{"formula": "cubic Y3InO6", "sg": "Ia-3", "case": "carriers: electrons", "xc": "HSE06 with spin-orbit coupling where it matters, at 300 K", "density-of-states mass of the electrons in HSE06 [mₑ]": 0.38}